| Compound | System | Theory | Remark | Passivation reaction energy (negative if exothermic) exchanging atoms with α-rhombohedral B and Si (Fermi level at mid-gap of Si0.75Ge0.25) [eV] |
|---|---|---|---|---|
| a Si dangling bond (backed by three O) with B in place of the Si near the interface of SiO2 on Si0.75Ge0.25(001) strained to Si | 3.6 Å into the amorphous SiO2 from interface 2 | DFT (r2SCAN) | one site in one model; not checked against measurements | -0.96 |